First-principles data

r2SCAN + T-matrix and Boltzmann transport gives a Ba-on-C substitution (BaC) in 4H-silicon carbide (4H polytype, hexagonal (h) C site, charge +2, 2 unpaired electrons, no free-carrier scattering, 1e20 defects/cm³, 300 K, relaxation-time approximation) (remark: this method missed its lab check on dopants that give free carriers; the defect's scattering is probably a little low; leaves out scattering by the defect's spin or reorientation) a frequency below which phonons carry 50% of the heat of 4.7 THz and a phonon MFP Λ at κ_cum/κL = 50% of 170 nm.
r2SCAN + T-matrix and Boltzmann transport predicts that a C-on-Al substitution (CAl) in alpha-alumina (R-3c) (charge -1, no free-carrier scattering, 1e20 defects/cm³, 300 K, relaxation-time approximation) (remark: this method missed its lab check on dopants that give free carriers; the defect's scattering is probably a little low) has a frequency below which phonons carry 50% of the heat of 3.9 THz and a phonon MFP Λ at κ_cum/κL = 50% of 61 nm.
HSE06 (partly with r2SCAN force constants) + T-matrix and Boltzmann transport predicts that Fe on In's site in bixbyite In2O3 (Ia-3) (S6-symmetric In site, charge +1, 4 unpaired electrons, no free-carrier scattering, 1e20 defects/cm³, 300 K, relaxation-time approximation) (remark: the same calculation in r2SCAN missed its lab check on dopants that give free carriers; the defect's scattering is probably a little low; leaves out scattering by the defect's spin or reorientation; the change in the bonds probably reaches beyond the atoms calculated) has a frequency below which phonons carry 50% of the heat of 1.4 THz and a phonon MFP Λ at κ_cum/κL = 50% of 120 nm.
r2SCAN + T-matrix and Boltzmann transport gives a Ta-on-Al substitution (TaAl) in cubic aluminum phosphide (charge +2, no free-carrier scattering, 1e20 defects/cm³, 300 K, relaxation-time approximation) (remark: this method missed its lab check on dopants that give free carriers; the defect's scattering is probably a little low) a frequency below which phonons carry 50% of the heat of 3.8 THz and a phonon MFP Λ at κ_cum/κL = 50% of 53 nm.